First-principles data

crystal  system  method  remark  result
an As vacancy with added O near the interface of Al2O3 on Ga-terminated GaAs(001)  1.7 Å into the GaAs from interface 1, the upper cation-terminated (001) face of GaAs against Al2O3  DFT-HSE06  one site in one model; a metastable level; this method missed its lab check  (+1/0) charge transition level above the VBM of GaAs 1.01 eV; (0/-1) charge transition level above the VBM of GaAs 0.99 eV
an O vacancy near the interface of HfO2 on GaAs(110)  2.0 Å into the amorphous HfO2 from interface 1, the upper (110) face of GaAs against HfO2, at a site bonded to 3 Hf  HISS  one site in one model; a metastable level in HSE06; the same calculation in HSE06 missed its lab check  (-1/-2) charge transition level above the VBM of GaAs 1.09 eV